Calculated properties

At the Boltzmann equation in PET-OMat, on a structure that the potential relaxed and DFT didn't level, Ni₂O₃ (No. 12) (temperature: 300) shows a mode-averaged relative phonon linewidth ⟨Γ/ω⟩ (MLFF + BTE, 300 K) of 1.68 %, a ratio of coherences' conductivity κC to total lattice thermal conductivity at 300 K (Boltzmann equation, machine-learned force field) of 2.89 %, a relative contribution of four-phonon processes to the scattering of heat-carrying modes at 300 K, from the Boltzmann transport equation with a machine-learned potential of 2.4 % and a Λ50 at 300 K (phonon BTE, MLIP) of 19.9 nm.

According to Boltzmann equation in PET-OMat, on a structure that the potential relaxed and DFT didn't, NaMoO₂ (No. 194) (temperature: 300) has a mode-averaged relative phonon linewidth ⟨Γ/ω⟩ (MLFF + BTE, 300 K) of 1.52 %, a ratio of coherences' conductivity κC to total lattice thermal conductivity at 300 K (Boltzmann equation, machine-learned force field) of 2.74 %, a relative contribution of four-phonon processes to the scattering of heat-carrying modes at 300 K, from the Boltzmann transport equation with a machine-learned potential of 11.8 % and a Λ50 at 300 K (phonon BTE, MLIP) of 19.9 nm.

At the Boltzmann equation in PET-OMat, on a structure that the potential relaxed and DFT didn't level, SrCaCo₂N₂ (No. 47) (temperature: 300) shows a mode-averaged relative phonon linewidth ⟨Γ/ω⟩ (MLFF + BTE, 300 K) of 0.97 %, a ratio of coherences' conductivity κC to total lattice thermal conductivity at 300 K (Boltzmann equation, machine-learned force field) of 0.60 %, a relative contribution of four-phonon processes to the scattering of heat-carrying modes at 300 K, from the Boltzmann transport equation with a machine-learned potential of 12.0 % and a Λ50 at 300 K (phonon BTE, MLIP) of 38.7 nm.

According to Boltzmann equation in PET-OMat, on a structure that the potential relaxed and DFT didn't, K4NaCaNi6O12 (P1) (temperature: 300) has a mode-averaged relative phonon linewidth ⟨Γ/ω⟩ (MLFF + BTE, 300 K) of 2.90 %, a ratio of coherences' conductivity κC to total lattice thermal conductivity at 300 K (Boltzmann equation, machine-learned force field) of 27.00 %, a relative contribution of four-phonon processes to the scattering of heat-carrying modes at 300 K, from the Boltzmann transport equation with a machine-learned potential of 13.0 % and a Λ50 at 300 K (phonon BTE, MLIP) of 10.1 nm.

At the Boltzmann equation in PET-MAD, on a structure that the potential relaxed and DFT didn't level, LiCuTe (No. 216) (temperature: 300) shows a mode-averaged relative phonon linewidth ⟨Γ/ω⟩ (MLFF + BTE, 300 K) of 5.43 %.

According to Boltzmann equation in PET-MAD, on a structure that the potential relaxed and DFT didn't, Zn₁₃Sb₈As₂ (No. 5) (temperature: 300) has a mode-averaged relative phonon linewidth ⟨Γ/ω⟩ (MLFF + BTE, 300 K) of 10.90 %.

At the Boltzmann equation in PET-OMat, on a structure that the potential relaxed and DFT didn't level, Li2NiHfO4 (P2/c) (temperature: 300) shows a mode-averaged relative phonon linewidth ⟨Γ/ω⟩ (MLFF + BTE, 300 K) of 8.65 %.

According to Boltzmann equation in PET-MAD, on a structure that the potential relaxed and DFT didn't, K₃CuO₂ (No. 92) (temperature: 300) has a mode-averaged relative phonon linewidth ⟨Γ/ω⟩ (MLFF + BTE, 300 K) of 11.48 %.

At the Boltzmann equation in PET-MAD, on a structure that the potential relaxed and DFT didn't level, Ag6Cd3Sb4Se9S3 (R3) (temperature: 300) shows a mode-averaged relative phonon linewidth ⟨Γ/ω⟩ (MLFF + BTE, 300 K) of 11.48 %.

According to Boltzmann equation in PET-MAD, on a structure that the potential relaxed and DFT didn't, ZnTaWN₃ (No. 160) (temperature: 300) has a mode-averaged relative phonon linewidth ⟨Γ/ω⟩ (MLFF + BTE, 300 K) of 0.80 %, a ratio of coherences' conductivity κC to total lattice thermal conductivity at 300 K (Boltzmann equation, machine-learned force field) of 0.00 %, a relative contribution of four-phonon processes to the scattering of heat-carrying modes at 300 K, from the Boltzmann transport equation with a machine-learned potential of 10.0 % and a Λ50 at 300 K (phonon BTE, MLIP) of 83.0 nm.

According to Boltzmann equation in PET-MAD, on a structure that the potential relaxed and DFT didn't, MgCd₂As₂ (No. 137) (temperature: 300) has a mode-averaged relative phonon linewidth ⟨Γ/ω⟩ (MLFF + BTE, 300 K) of 17.72 %.

At the Boltzmann equation in PET-MAD, on a structure that the potential relaxed and DFT didn't level, BaCdTe₂ (No. 62) (temperature: 300) shows a mode-averaged relative phonon linewidth ⟨Γ/ω⟩ (MLFF + BTE, 300 K) of 22.23 %.